{"compound": "orthorhombic intermetallic TiNbMo", "space_group": "#74", "method": "SevenNet-0 (machine-learned potential)", "heat of formation [eV/atom]": 0.01}
{"compound": "trigonal intermetallic Y3PdZn2", "space_group": "#164", "method": "SOGGA", "heat of formation [eV/atom]": -0.50}
{"compound": "orthorhombic intermetallic MgZrZn2", "space_group": "#38", "method": "PET-OMAD-S (machine-learned potential)", "heat of formation [eV/atom]": -0.16}
{"compound": "SrTiPt2Sn", "space_group": "I-4m2", "method": "DFT-HSE06", "heat of formation [eV/atom]": -0.83}
{"compound": "TiCuAl", "space_group": "Imma", "method": "DFT-r2SCAN", "heat of formation [eV/atom]": -0.40}
{"compound": "tetragonal intermetallic CuInSn", "space_group": "#129", "method": "DFT (LDA)", "heat of formation [eV/atom]": -0.03}
{"compound": "orthorhombic Sc4GaN5 (scandium gallium nitride)", "space_group": "#71", "method": "SevenNet-0 (machine-learned potential)", "heat of formation [eV/atom]": -1.59}
{"compound": "trigonal CsNaCdS2 (cesium sodium cadmium sulfide)", "space_group": "#156", "method": "DFT-PBEsol", "heat of formation [eV/atom]": -0.93}
{"compound": "rhombohedral Cs4BeSb2 (cesium beryllium antimonide)", "space_group": "#166", "method": "LAK", "remark": "doubtful: it includes the strain energy of another functional's geometry", "heat of formation [eV/atom]": -0.46}
{"compound": "tetragonal intermetallic TaNb7Mo4", "space_group": "#139", "method": "DFT-r2SCAN", "heat of formation [eV/atom]": -0.09}
{"compound": "orthorhombic intermetallic Li5AuCu4", "space_group": "#65", "method": "DFT-PBEsol", "heat of formation [eV/atom]": -0.12}
{"compound": "KRhO2", "space_group": "R-3m", "method": "LAK", "heat of formation [eV/atom]": -1.46}